Calculated properties

silicon (111) passivated with hydrogen except at the sites involved, reaction CH3* + H* → CH4(g) (recombinative desorption) at two neighbouring top atoms (Si-CH3 and Si-H), computational cell spanning 1.15 nm^2 by r²SCAN+rVV10 -> zero-point correction to the activation barrier -0.12 eV
unpassivated clean GaN(10-10) surface, reaction Al (adatom) + Ga (top layer) → Al (top layer) + Ga (adatom) (an adatom's exchange into the top layer), 1.32 nm² simulation cell by r²SCAN+rVV10 -> ZPE correction to the barrier -0.02 eV, zero-point energy correction to the reaction energy 0.02 eV